According to r2SCAN meta-GGA, tetragonal TbFe2Si2(1 0 1) surface in I4/mmm, #139 (top layer half a layer of Tb, then Fe) (remark: 4f moments left out) has a local magnetic moment of the topmost Fe atoms of 2.50 μ_B.

At the r2SCAN meta-GGA level, the (110) surface of spinel ZnCr2S4 in Fd-3m (ending in half a plane of S over half a plane of Cr, half a plane of S and ZnCrS2) shows a local magnetic moment of the topmost Cr atoms of 2.68 μ_B.

According to r2SCAN meta-GGA, monoclinic Ba2Gd(BO3)2Cl(0 0 1) surface in P21/m, #11 (top layer Ba, then Cl) has a local magnetic moment of the topmost Gd atoms of 6.86 μ_B.

According to r2SCAN meta-GGA, rutile vanadium(IV) oxide(1 1 0) surface in P42/mnm, #136 (top layer O, then V2O2) has a local magnetic moment of the topmost V atoms of 0.73 μ_B.

According to r2SCAN meta-GGA, triclinic CuIrF6(1 0 -1) surface in P-1, #2 (top layer half a layer of F, then 2 F, CuIr, 2 F, 2 F, 2 F, CuIr, 2 F, 2 F, 2 F, CuIr, 2 F and 2 F) has a local magnetic moment of the topmost Cu atoms of 0.69 μ_B and a local magnetic moment of the topmost Ir atoms of 0.53 μ_B.

At the r²SCAN+rVV10 level, orthorhombic C3H6MnN4O4(1 0 0) surface in Pca21, #29 (top layer half a layer of H, then O) shows a local magnetic moment of the topmost Mn atoms of 3.95 μ_B.

At the r2SCAN meta-GGA level, double perovskite strontium iron rhenium oxide(0 0 1) surface in I4/m, #87 (top layer half a layer of Sr2O2, then FeReO4) shows a local magnetic moment of the topmost Re atoms of 0.51 μ_B and a local magnetic moment of the topmost Fe atoms of 3.44 μ_B.

According to r2SCAN meta-GGA, tetragonal Fe3Ir(0 0 1) surface in P4/mmm, #123 (top layer half a layer of Fe, then FeIr) has a local magnetic moment of the topmost Fe atoms of 3.25 μ_B and a local magnetic moment of the topmost Ir atoms of 0.85 μ_B.

At the r2SCAN meta-GGA level, tetragonal Ba2RhN2(1 1 0) surface in I4/mmm, #139 (top layer Ba2RhN2, then Ba2RhN2) shows a local magnetic moment of the topmost Rh atoms of 0.25 μ_B.

At the r²SCAN+U level, triclinic Ca2Co3O8(0 1 0) surface in P-1, #2 (top layer O, then O and Ca) shows a local magnetic moment of the topmost Co atoms of 0.63 μ_B.

According to r²SCAN+U+rVV10, triclinic MnSeO4·5H2O(0 1 -1) surface in P-1, #2 (top layer H (out of OH2), then H, O, OH (out of O2H), H, O (out of O2H), O, SeH2, OH (out of OH2) and H) has a local magnetic moment of the topmost Mn atoms of 4.22 μ_B.

At the r2SCAN meta-GGA level, the (211) surface of Ti4CrSi3 in I4/mcm (ending in Ti over 2 Ti) shows a local magnetic moment of the topmost Cr atoms of 3.09 μ_B.